First-principles data

| Crystal | Theory | Remark | Activation barrier relative to the adsorbed reactant [eV] |
|---|---|---|---|
| decomposition of an adsorbed EtCp ligand to adsorbed cyclo[C(CHCH3)CHCHCHCH] and adsorbed H on Ru(10-11) | rev-vdW-DF2 | this method missed its lab check | 0.00 |